Calculations on a WS2/MoS2/WS2 trilayer with a 3R-type lower interface and a 2H-type upper interface (AbA BcB CbC) (stacking order: bottom → top, anions: uppercase, in-plane lattices: strained to match) with HSE06 on r2SCAN+rVV10 geometries (remark: not checked against measurements) yield a layer-resolved CBM weight (layer 2, numbered bottom to top) of 100 % and a layer-resolved CBM weight (layer 3, numbered bottom to top) of 0.00 %. With r2SCAN+rVV10, we obtain for a stack of MoSe2, MoSe2 and WSe2 (bottom to top) in AbA BcB AbA stacking (stacking order: bottom → top, anions: uppercase, in-plane lattices: strained to match) (remark: not checked against measurements) a layer-resolved CBM weight (layer 2, numbered bottom to top) of 0.00 % and a layer-resolved CBM weight (layer 3, numbered bottom to top) of 0.00 %.